First-principles data

IrSi in Pm-3m was studied in SCAN (remark: without LO-TO splitting), where its top optical phonon equals 218 cm-1.
AgCuAl in Imm2 was studied in DFT (PBE), where its computed band gap equals 0.00 eV.